Simulation summary

At the DFT-r2SCAN level, a neutral P vacancy (6-fold site) in CaRu6P4 (space group P-6m2) (33-atom cell) shows an average outward relaxation of the first-neighbor shell around the defect of 0.007 Å and a maximum host-atom displacement of 0.056 Å.

According to DFT-r2SCAN, a neutral Vac(Ta) center (site 2 of 3) in Hf2Ta3VC6 (space group P3m1, No. 156) (48 atoms per supercell) has an average outward relaxation of the first-neighbor shell around the defect of 0.060 Å and a maximum host-atom displacement of 0.087 Å.

According to DFT-r2SCAN, a neutral V(In) center in Zr7In (space group Fm-3m, No. 225) (32 atoms per supercell) has an average outward relaxation of the first-neighbor shell around the defect of 0.035 Å and a maximum host-atom displacement of 0.035 Å.

According to DFT-r2SCAN, a neutral V(N) center (next to 2 Al and 2 Ga) in GaAl2N3 (space group I-4m2, No. 119) (54 atoms per supercell) has an average outward relaxation of the first-neighbor shell around the defect of -0.039 Å and a maximum host-atom displacement of 0.098 Å.

At the DFT-r2SCAN level, a neutral V(Ag) center (site 2 of 2) in Ag4Al3 (space group R3, No. 146) (28 atoms per supercell) shows an average outward relaxation of the first-neighbor shell around the defect of -0.046 Å and a maximum host-atom displacement of 0.131 Å.

At the DFT-r2SCAN level, a neutral Ir(Te) center in La6IrTe2 (space group P31m, No. 157) (27 atoms per supercell) shows an average outward relaxation of the first-neighbor shell around the defect of -0.186 Å and a maximum host-atom displacement of 0.623 Å.

At the DFT-r2SCAN level, a neutral V(Pb) center (site 2 of 2) in PbCd2Te3 (space group P1, No. 1) (36 atoms per supercell) shows an average outward relaxation of the first-neighbor shell around the defect of -0.380 Å and a maximum host-atom displacement of 0.525 Å.

According to DFT-PBEsol, a neutral V(P) center (6-fold site) in FeCo6P4 (space group P-6m2, No. 187) (33 atoms per supercell) (remark: not the ground state) has an average outward relaxation of the first-neighbor shell around the defect of 0.021 Å and a maximum host-atom displacement of 0.697 Å.

According to r2SCAN+D3(BJ), a neutral Se(Bi) center in Po2Bi2Se (space group R-3m, No. 166) (35 atoms per supercell) has an average outward relaxation of the first-neighbor shell around the defect of 0.084 Å and a maximum host-atom displacement of 0.134 Å.

At the DFT-r2SCAN level, a neutral V(Pd) center in La3PdGe3 (space group Imm2, No. 44) (35 atoms per supercell) shows an average outward relaxation of the first-neighbor shell around the defect of -0.048 Å and a maximum host-atom displacement of 0.123 Å.

At the DFT-r2SCAN level, a neutral Zn(Ca) center (9-fold site) in Ca3Ni2Zn2Sb4 (space group P-3m1, No. 164) (33 atoms per supercell) shows an average outward relaxation of the first-neighbor shell around the defect of -0.292 Å and a maximum host-atom displacement of 0.755 Å.

At the DFT-r2SCAN level, a neutral V(Ba) center (site 1 of 2) in Ba3Nb2TiO9 (space group P-3m1, No. 164) (30 atoms per supercell) shows an average outward relaxation of the first-neighbor shell around the defect of 0.019 Å and a maximum host-atom displacement of 0.207 Å.